{"formula": "gaseous C2N2⁺", "case": "doublet, cation of: cyanogen", "xc": "ωB97X-D3(BJ)", "Hirshfeld partial charge on each nitrogen atom [e]": 0.19, "Hirshfeld partial charge on each carbon atom [e]": 0.31, "Hirshfeld spin density on each nitrogen atom": 0.44, "Hirshfeld spin density on each carbon atom": 0.06}
{"formula": "acac(ads) + H₂O(ads) → Hacac(ads) + OH(ads) on Ir(211)", "case": "Hacac: acetylacetone (enol), acac: acetylacetonate", "xc": "harmonic transition-state theory on optB88-vdW//rev-vdW-DF2", "remark": "the same calculation in rev-vdW-DF2 missed its lab check on barriers", "log10(kf/s⁻¹) at 200 °C, per site at unit coverages": 10.3, "log10(kf/s⁻¹) at 300 °C, per site at unit coverages": 10.6, "log10(kf/s⁻¹) at 400 °C, per site at unit coverages": 10.7, "log₁₀(k_−1/s⁻¹), reverse step, per site with θ = 1 for each reacting adsorbate, T = 300 °C": 11.2}
{"formula": "hydroxylated α-Al2O3(0001), with 15.3 bridging OH per nm²", "case": "ordered monolayer of the aminosilane C15H35NSi (O-H* + R-SiMe2(NMe2) → O-SiMe2R* + HNMe2, R = undecyl), 2.04 molecules per nm², 2 per cell", "xc": "BEEF-vdW on rev-vdW-DF2 geometries", "remark": "not checked against measurements", "energy change per molecule on reaction of the gas with the uncoated surface (negative if energy is released) [eV]": -0.65}
{"formula": "atomic Cl adlayer on Al/Co-terminated CoAl(110)", "case": "0.91 nm² cell", "xc": "rev-vdW-DF2", "work function Φ at 9.9 nm⁻² [eV]": 5.94, "Δq_Bader per adsorbate (mean, negative for electron gain) at 9.9 nm⁻² [e]": -0.68}
{"formula": "the reaction Mo(NH)F3* → Mo(HF)NF2* on Mo/N-terminated β-Mo2N(001)", "xc": "harmonic transition-state theory on optB88-vdW//rev-vdW-DF2", "remark": "the same calculation in rev-vdW-DF2 missed its lab check on barriers", "log10 of the forward rate constant in s⁻¹ at 200 °C": -8.6, "log10 of the forward rate constant in s⁻¹ at 300 °C": -4.8, "log10 of the forward rate constant in s⁻¹ at 400 °C": -2.1, "common logarithm of the rate constant of the back reaction in s⁻¹ at 300 °C": 10.2}
{"formula": "amorphous mixed oxide of indium, gallium and zinc in the atomic proportions 2:1:1", "case": "Ga atom (bonded to 4 O; 3.26 Å from the defect) at an O vacancy holding two H (charge +2; as one H on metal and a hydroxyl; the missing O was bonded to 1 In, 1 Ga and 2 Zn; nearest metals In at 1.8 Å, Zn at 2.0 Å, Zn at 2.2 Å, Ga at 2.4 Å and Zn at 3.6 Å)", "xc": "r2SCAN", "remark": "such values missed their lab check; a learned potential made the glass; the sign means little, as η is near 1", "⁷¹Ga quadrupolar coupling constant C_Q [MHz]": -16.8, "asymmetry ηQ of the quadrupole coupling tensor": 0.98}
{"formula": "monoclinic hafnium(IV) oxide", "case": "Si_{Hf} defect, charge +1, spin 1/2, about C1 symmetry, nucleus: Hf with 7 O at 2.02 to 2.39 Å, 2.07 Å from the atom with the most spin", "xc": "DD-PBE0 on HSE06 geometries", "remark": "the isotropic part lacks core polarization", "A_iso(¹⁷⁷Hf) [MHz]": -22.1, "dipolar ¹⁷⁷Hf hyperfine coupling constant T (A∥ = a_iso + 2T) [MHz]": -0.94}
{"formula": "tantalum trialuminide (Al₃Ta)", "sg": "I4/mmm", "case": "(001) surface, outer planes as cut: Al2/AlTa/Al2/AlTa at depths of 0.0/2.1/4.3/6.4 Å, axes: 3.8 × 3.8 × 8.6 Å", "xc": "rev-vdW-DF2", "remark": "not checked against measurements", "electron work function [eV]": 4.40, "lab value": "Al3Ta (phase not stated): work function 3 eV (1500 K, approximate)"}
{"formula": "amorphous In-Zn oxide (In:Zn = 1:2)", "case": "Zn atom (bonded to 3 O; 3.81 Å from the defect) at an O vacancy holding one H (charge -1; as H on metal; the missing O was bonded to 1 In and 2 Zn; nearest metals Zn at 1.8 Å, Zn at 2.0 Å, In at 2.2 Å, In at 3.2 Å and Zn at 3.3 Å)", "xc": "r2SCAN", "remark": "not checked against measurements; a learned potential made the glass; it may ionize in a larger cell; metals trap two of the electrons, and in HSE06 such forms are almost never as stable as charge +1; without the cell's charged background, about 0.2 eV higher per unit of positive charge; with the core hole its sign may differ", "initial-state Zn 1s core-level binding energy shift relative to the Zn average in the defect-free film [eV]": 0.63, "initial-state Zn 1s core-level binding energy shift relative to the same atom in the defect-free structure [eV]": -0.03}
{"formula": "the gas-phase dissociative ionization e⁻ + WHCl → WH⁺ + Cl + 2 e⁻", "xc": "ωB97M-V//ωB97X-D3(BJ)", "remark": "not checked against measurements", "0 K thermochemical threshold energy [eV]": 12.36}
{"formula": "amorphous mixed oxide of indium, gallium and zinc in the atomic proportions 1:3:2", "case": "O atom (bonded to 3 Ga; 2.53 Å from the defect) at an O vacancy holding one H (charge -1; as H on metal; the missing O was bonded to 2 Ga and 1 Zn; nearest metals Zn at 1.9 Å, Ga at 2.0 Å, Ga at 2.7 Å, Ga at 3.2 Å and In at 3.4 Å)", "xc": "HSE06 on r2SCAN geometries", "remark": "such values missed their lab check; a learned potential made the glass; metals trap two of the electrons, and in HSE06 such forms are almost never as stable as charge +1", "¹⁷O quadrupole coupling constant (C_Q) [MHz]": 6.29}
{"formula": "MoBr* → Mo* + Br* on Mo(321)", "xc": "optB88-vdW//rev-vdW-DF2", "remark": "the same calculation in rev-vdW-DF2 missed its lab check; no saddle, as the path falls straight to the products", "barrier along the proposed path, relative to the adsorbed reactant [eV]": 0.06}
{"formula": "elemental silicon (Si)", "case": "Oᵢ-V_{Si} pair, charge -1, spin 1/2, about C2v symmetry, nucleus: Si with 3 Si at 2.33 to 2.38 Å, with the most spin, mean of 2 alike", "xc": "DD-PBE0 on HSE06 geometries", "Voronoi spin population of the atom [electrons]": 0.250}
{"formula": "N vacancy in a stack of orthorhombic Hf0.5Zr0.5O2 between TiN(111) electrodes", "case": "1.2 Å inside the electrode from interface 1, at a site bonded to 6 Ti, 6.3×10¹³ per cm²", "xc": "r2SCAN", "remark": "one site in one model", "nearest Ti-Ti distance spanning the vacancy [Å]": 2.93}
{"formula": "a-InGaZnO₄ with surface OH (rearranged structure) after OH → Cl exchange at 3.4 sites/nm²", "case": "reaction OH(surface) + HCl(g) → Cl(surface) + H2O(g), 1.16 nm² cell", "xc": "HSE06//r2SCAN+rVV10", "remark": "not checked against measurements; a rebuilt layer, which a real surface needn't reach; one patch of a glass that a learned potential made", "mean reaction energy between zero coverage and this coverage [eV]": -0.70, "incremental reaction energy, averaged from 1.7 per nm² up to this coverage [eV]": -0.58}
{"formula": "pristine TiN(100)", "case": "ordered monolayer of the carboxylic acid C13H26O2 (R-COOH → RCOO* + ½ H2, R = dodecyl), 4.48 molecules per nm², 2 per cell", "xc": "optB88-vdW on rev-vdW-DF2 geometries", "remark": "not checked against measurements", "energy change per molecule on reaction of the gas with the uncoated surface (negative if energy is released) [eV]": -3.83}